rev-vdW-DF2//r2SCAN+rVV10 run on bare Ge(111), with adatoms and rest atoms (2×2), etch step SF4(g) → F (on 1 Ge) + SF3 (on 1 Ge) (SF4 breaking its S-F bond), 1.66 nm² cell (remark: not checked against measurements) finished: activation energy from the adsorbed state = 0.06 eV, ΔE‡ measured from the separated reactants = -0.39 eV, ΔE‡_rev = 1.67 eV, overall barrier height (largest energy of any state relative to any preceding state) = 0.06 eV
LAK on r2SCAN geometries run on amorphous multicomponent oxide with In, Ga and Zn cations in a mole ratio of 1:4:1, O atom (bonded to 1 In and 2 Ga; 2.92 Å from the defect) at an O vacancy holding one H (charge -1; as H on metal; the missing O was bonded to 1 In, 1 Ga and 1 Zn; nearest metals Ga at 1.7 Å, In at 2.0 Å, Zn at 2.2 Å, Ga at 3.2 Å and Ga at 3.7 Å) (remark: such values missed their lab check; a learned potential made the glass; metals trap two of the electrons, and in HSE06 such forms are almost never as stable as charge +1) finished: electric quadrupole coupling constant C_Q of the O-17 nucleus = 4.74 MHz
r²SCAN run on amorphous GaZnO_x (Ga/Zn = 1/1), 11 O atoms (those within 4 Å of the defect) at an O vacancy (charge 0; the missing O was bonded to 2 Ga and 1 Zn; nearest metals Zn at 1.5 Å, Ga at 1.6 Å, Ga at 2.5 Å, Zn at 3.0 Å and Ga at 3.3 Å) (remark: not checked against measurements; a learned potential made the glass) finished: mean initial-state O 1s core-level shift (CLS) in binding energy vs. the same atoms without the defect = -0.08 eV
r²SCAN run on amorphous GaZnO_x (Ga/Zn = 2/1), O atom (bonded to 2 Ga and 1 Zn; 3.19 Å from the defect) at an O vacancy (charge +2; the missing O was bonded to 2 Ga and 1 Zn; nearest metals Ga at 2.0 Å, Ga at 2.3 Å, Zn at 2.5 Å, Ga at 3.1 Å and Ga at 3.4 Å) (remark: not checked against measurements; a learned potential made the glass; includes a lasting rearrangement of the glass; without the cell's charged background, about 0.2 eV higher per unit of positive charge; with the core hole its sign may differ) finished: O 1s BE shift (initial state only) vs. mean O BE of the defect-free film = 0.21 eV, initial-state O 1s core-level binding energy shift relative to the same atom in the defect-free structure = -0.04 eV
HSE06 on r2SCAN geometries run on amorphous multicomponent oxide with In, Ga and Zn cations in a mole ratio of 1:1:2, O atom (neighbours Ga at 1.86 Å (which has 3 O), Zn at 1.96 Å (4 O), Zn at 2.09 Å (5 O), Zn at 2.10 Å (4 O); 3.26 Å from the defect) at an O vacancy with one H 3.4 Å away (charge 0; as H on metal; the missing O was bonded to 2 Ga and 1 Zn; the metals nearest to the vacant site are Ga at 1.3 Å, Ga at 2.0 Å, Zn at 2.6 Å, Zn at 3.1 Å and Zn at 3.4 Å) (remark: not checked against measurements; a learned potential made the glass; this form is never the stable one in HSE06) finished: isotropic component of the ¹⁷O hyperfine tensor = -24.4 MHz, principal value of A(¹⁷O) with the smallest magnitude = -12.7 MHz, principal value of A(¹⁷O) with the second-largest magnitude = -12.8 MHz, largest-magnitude principal value of the ¹⁷O hyperfine tensor = -47.6 MHz
HSE06-D3(BJ)//r2SCAN+rVV10 run on hydroxylated Al2O3(0001) of the α phase, with 15.3 bridging OH groups per nm², reaction O-H* + O-W(NtBu)2(NMe2)* → (O)2W(NtBu)2* + HNMe2 (later ligand exchange; following O-H* + W(NtBu)2(NMe2)2 → O-W(NtBu)2(NMe2)* + HNMe2; the grafted W is bonded to one O and two OH of the surface), 1.37 nm² cell (remark: not checked against measurements; other bonds change too) finished: reaction energy to the separated products = 1.49 eV, desorption energy of the gaseous byproduct = 1.48 eV
HSE run on ZrSiO4 [I41/amd], La on Zr's site next to interstitial H, charge +1, spin 1/2, about C1 symmetry, nucleus: Si with 4 O at 1.61 to 1.67 Å, 2.99 Å from the atom with the most spin (remark: this charge is never the stable one; the isotropic part lacks core polarization) finished: ²⁹Si a_iso = 14.6 MHz, axial spin-dipolar term b of the ²⁹Si A-tensor (A∥ = a_iso + 2b) = -0.61 MHz
PBEsol ΔSCF on r2SCAN geometries run on TiN(001)/a-HfO2/TiN(001) stack, Ti atom (bonded to 5 N at 2.03 to 2.12 Å and 1 O at 2.21 Å; bonded to the added O; 4.2 Å into the electrode from the electrode's outer plane) at O on N's site (4.2 Å into the electrode from the electrode's outer plane) in a stack (remark: atoms' shifts narrowly missed their lab check; one small model of the interface; the stack has a lower, rebuilt form) finished: Ti 2p CLS vs. the same atom with the defect absent = -0.03 eV, Ti 2p ΔBE, initial-state part (with defect minus without, same atom) = 0.04 eV, final-state term of ΔE_B(Ti 2p) relative to the same atom in the defect-free model = -0.07 eV
r2SCAN+rVV10 run on AlN(10-10), with one OH on each top Al and one H on each top N, band of the O-H stretch of weakly hydrogen-bonded OH bonded to Al (4 modes per cell) at the reacting site before the step O-H* + HfCl4 → O-HfCl3* + HCl, 0.9 nm² cell (remark: not checked against measurements) finished: per-cell infrared absorption intensity for light polarized normal to the surface = 56 km/mol
PBEsol (partly with r2SCAN force constants) + T-matrix and Boltzmann transport run on α-BeO, interstitial B, charge +3, no free-carrier scattering, 1e20 defects/cm³, averaged over directions (remark: the same calculation in r2SCAN missed its lab check on dopants that give free carriers; the defect's scattering is probably a little low) finished: phonon thermal conductivity degradation (T = 300 K) = 58 %, 300 K thermal resistivity rise due to defects = 3.7 m K/kW
ωB97X-D3(BJ) run on gas-phase TS for protolytic formation of Ta(CH3)Cl2F2 from Ta(CH3)2Cl2F and HF with release of CH4, singlet path finished: absolute value of the imaginary frequency = 619 cm^-1, net charge of the first reactant fragment from Hirshfeld population analysis = 0.03 e
ωB97X-D3(BJ) run on product complex of the gas-phase ligand exchange Hf(N(CH3)2)3Cp + Si2H6 → HfH(N(CH3)2)2Cp + CH3N(CH3)SiH2SiH3, singlet finished: length of the Hf–N bond that is cleaved in the reaction = 2.31 Å, Mayer bond order (MBO) of the Hf–N bond cleaved during the reaction = 0.40, length of the Si–H bond that is cleaved in the reaction = 1.87 Å, Mayer bond order (MBO) of the Si–H bond cleaved during the reaction = 0.30, d(Hf–H) for the bond formed by the reaction = 1.98 Å, bond order (Mayer) of the Hf–H bond formed on going from reactants to products = 0.58
PBEsol ΔSCF on r2SCAN+rVV10 geometries run on clean β-Si3N4(0001) surface, N atom (bonded to 2 C and Ta, and to Si of the surface; N-C 1.49 to 1.50 Å, N-Ta 2.25 Å, N-surface Si 1.87 Å) of intact adsorbed Ta(NMe2)5, coverage 0.67 per nm² (remark: its lab check passed, but had no case like this; the surface is metastable, as it has a lower form; at best metastable, as a reacted form is lower) finished: N 1s BE (vs. E_vac of the adsorbate-free surface, one-point calibration to experiment) = 405.48 eV, XPS chemical shift of N 1s from the substrate component = 2.67 eV
GGA-PBEsol run on alpha-cristobalite SiO2 (101) surface carrying 4.9 × 10¹⁴ single silanols/cm², band of the O-H stretch of hydrogen-bonded OH bonded to Si (the 4th highest in wavenumber of 4 such; one mode per cell) at the reacting site before the step Si-O-H* + HfCl4 → Si-O-HfCl3* + HCl (earlier: SiCl4 binds at O-H and loses Cl as HCl, then H2O replaces the grafted group's Cl with OH, releasing HCl (three times)), 1.6 nm² cell (remark: not checked against measurements) finished: per-cell infrared absorption intensity for light polarized normal to the surface = 4.8 km/mol
optB88-vdW on rev-vdW-DF2 geometries run on bare β-Ga2O3(010), ordered monolayer of the phosphonic acid C4H11O3P (R-PO(OH)2 → RPO3H* + H*, R = butyl, H* on a surface anion), 1.46 molecules per nm², 1 per cell (remark: this kind of calculation missed its lab check; such changes were mostly too negative; protons moved, so the layer isn't quite the equation's product) finished: change in work function after coating, taken as the vacuum-level step with band bending neglected = -0.48 eV
r2SCAN on HSE06 geometries run on zircon-type HfSiO4, Si-Si pair (Si_Hf–Si_Hf), charge -1, spin 1/2, about C1 symmetry, nucleus: Si with 4 O at 1.60 to 1.68 Å, part of the defect, 2.89 Å from the atom with the most spin (remark: this charge is never the stable one; the isotropic part lacks core polarization) finished: ²⁹Si a_iso = 6.85 MHz, axial spin-dipolar term b of the ²⁹Si A-tensor (A∥ = a_iso + 2b) = -1.70 MHz
ωB97M-V with measured sublimation enthalpies run on reaction MoH2Cp2(g) + 14 H2(g) → Mo(s) + 10 CH4(g) (remark: this method missed its lab check) finished: reaction enthalpy at 298 K = -11.38 eV
r2SCAN on HSE06 geometries run on HfO2 [Pca21], Sr-Ta pair (Sr_Hf–Ta_Hf), charge -2, spin 1/2, about C1 symmetry, nucleus: O with 3 Hf at 2.12 to 2.28 Å and 1 Ta at 2.15 Å, 2.15 Å from the atom with the most spin (remark: the electron may be partly the host's own) finished: C_Q(¹⁷O) = -1.08 MHz, spin density integrated over the atom's Voronoi cell = 0.038 electrons
r2SCAN molecular dynamics run on bare MgO(100), one impact of a neutral 25 eV Ar atom, incident along the normal, on a line that passes 1.09 Å from O at the top and 1.11 Å from Mg at the top, slab at 0 K, depths below the host's highest atom, negative above it (remark: one trajectory, not a mean) finished: instantaneous separation r between the projectile and its nearest neighbour at 1.2 fs = 4.02 Å, instantaneous separation r between the projectile and its nearest neighbour at 7.1 fs = 3.40 Å, instantaneous separation r between the projectile and its nearest neighbour at 13 fs = 2.79 Å, instantaneous separation r between the projectile and its nearest neighbour at 19 fs = 2.23 Å, instantaneous separation r between the projectile and its nearest neighbour at 25.5 fs = 1.77 Å, instantaneous separation r between the projectile and its nearest neighbour at 28.7 fs = 1.67 Å
HSE run on rhombohedral BaTiO3 [R3m], interstitial Zn (remark: a lower state may be missing; this method missed its lab check on levels) finished: ZPL energy for hole capture by the +1 charge state = 3.44 eV, Franck–Condon relaxation energy on hole trapping by the +1 charge state = 1.08 eV, average vibrational quantum for hole capture by a center of charge +1 = 78 meV, lower bound to the Huang-Rhys S factor for hole capture at a centre in charge state +1 = 13.7, classical activation energy for non-radiative capture of a hole by the defect with charge +1 = 1.30 eV, luminescence peak if a centre of charge +1 captures a hole radiatively = 2.36 eV
r2SCAN on HSE06 geometries run on wurtzite GaN [P63mc], Al-Mn pair (Al_Ga–Mn_Ga), charge 0, spin 2, about Cs symmetry, nucleus: Mn with 4 N at 1.95 to 2.02 Å, part of the defect and with the most spin (remark: not checked against measurements) finished: nuclear quadrupole coupling constant of ⁵⁵Mn = -43.6 MHz
ωB97X-D3(BJ) run on gas-phase abstraction W((CH3)3CN)2(N(CH3)2)2 + OH → W(CH3C(CH2)(CH3)N)((CH3)3CN)(N(CH3)2)2 + H2O finished: ΔS‡ (298 K, 1 bar, doublet path, vs. separated reactants) = -150.9 J/(mol K), zero-point energy of the doublet transition state relative to the separated reactants = -4.5 kJ mol⁻¹
HISS run on a Ga vacancy near the interface of Al2O3 on GaN(0001), 0.8 Å into the GaN from interface 1, the Ga face, (0001), of GaN against Al2O3 (remark: one site in one model; a metastable level in HSE06; includes a wider rearrangement of the stack; the same calculation in HSE06 missed its lab check) finished: ε(-1/-2) − E_VBM, GaN = 2.15 eV
PBE0-D4//rev-vdW-DF2 run on solid W(iPr-amd)(C3H7N)Cl3 (C3H7N has SMILES CC(C)[N-2]), molecular crystal, space group P21/c, 8 formula units per primitive cell, an ordered model of a disordered crystal (remark: the same calculation in rev-vdW-DF2 missed its lab check on differences between like compounds) finished: sublimation energy excluding zero-point and thermal contributions = 115.0 kJ mol⁻¹, estimated sublimation enthalpy ΔH_sub at 298 K (static ΔE_sub − 2RT) = 110.0 kJ mol⁻¹, static sublimation energy (D4 dispersion term only) = 107.9 kJ mol⁻¹
GGA-PBEsol run on Hf0.75Zr0.25O2 in the tetragonal P42/nmc phase with 3.12% silicon substitution on the cation sublattice, stress-free, one quasi-random Hf23Zr8SiO64 cell (remark: the same calculation in r2SCAN+rVV10 missed its lab check; the tetragonal cell is distorted, and is tetragonal only on average) finished: ΔE vs. Pca2_1 = 13.9 meV per formula unit
r2SCAN with a full core hole run on amorphous multicomponent oxide with In, Ga and Zn cations in a mole ratio of 2:3:1, O atom (neighbours Ga at 1.80 Å (which has 4 O), In at 2.14 Å (6 O), In at 2.14 Å (6 O)), defect-free, quenched sample 6, 1 eV broadening, energy scale calibrated to ZnO's measured peak (remark: such values missed their lab check; a learned potential made the glass) finished: O K-edge onset energy (σ = 0.25 Mb) = 532.24 eV, centroid energy of the O K-edge absorption spectrum between 528 and 548 eV = 538.25 eV, 1st peak energy in O K-XANES (of 2 peaks) = 534.3 eV, energy position of oxygen K-edge XANES peak 2 of 2 = 537.1 eV
RPBE//r2SCAN+rVV10 run on bare AlAs(001)-c(4×4)β, reaction PH2C(CH3)3(g) → PHC(CH3)3* + H* (dissociative adsorption) at the two atoms of one dimer (bare As and bare As), the dimer is the middle one of its block, 1.28 nm² cell (remark: not checked against measurements) finished: pre-reaction adsorption energy (negative = energetically favorable) = 0.17 eV, reaction energy from infinitely separated reactants to the product, best site found = 0.47 eV
PBE0-D3(BJ)//ωB97X-D3(BJ) run on Sn(NH2)Cl3 + NH3 → Sn(NH2)2Cl2 + HCl (gas-phase protonolysis) finished: ΔH_r(T = 298 K) = 70.1 kJ mol⁻¹
binary-encounter-Bethe (BEB) theory on G0W0 levels//ωB97X-D3(BJ) run on gaseous MoO(acac), name: (acetylacetonato)oxomolybdenum (remark: not checked against measurements; a ground state's spin is unsure) finished: total electron-impact ionization cross section at 8 eV = 0.472 Å², total electron-impact ionization cross section at 10 eV = 1.28 Å², total electron-impact ionization cross section at 12 eV = 2.33 Å², total electron-impact ionization cross section at 15 eV = 4.57 Å², total electron-impact ionization cross section at 20 eV = 9.33 Å², total electron-impact ionization cross section at 30 eV = 16.2 Å²
r2SCAN+rVV10 run on (2×1) Si(001) with H termination everywhere else, band of the umbrella of SiH3 bonded to Si (one mode per cell) at the reacting site after the step SiH3Cl(g) → SiH3* + Cl* (at the two atoms of one dimer (bare Si and bare Si)), 2.4 nm² cell (remark: not checked against measurements; the product may have lower forms) finished: per-cell infrared absorption intensity for light polarized normal to the surface = 120 km/mol
a mean-field microkinetic model on rev-vdW-DF2 (worse than guessing on published processes) run on thermal ALD of W on W(110) from WOF4, then AlH3(N(CH3)3), doses: 10 Pa for 2 s then 100 Pa for 10 s, with 5 s purges (remark: this model missed its lab check; saturation is unsure, as dense layers rebuild the surface; no growth of W, with solid Al2O3 favoured; that may be false, as this functional puts deposition too far uphill; the co-reactant alone keeps depositing its own metal) finished: net W loading per cycle at T = 100 °C = 0.00 atoms/nm², net W loading per cycle at T = 200 °C = 0.00 atoms/nm²
r²SCAN run on Ga-for-Ru substitution in amorphous Ru72B28, mean over sites (remark: not checked against measurements; a learned potential made the glass) finished: site-substitution energy against elemental bulk Ga and Ru = -0.41 eV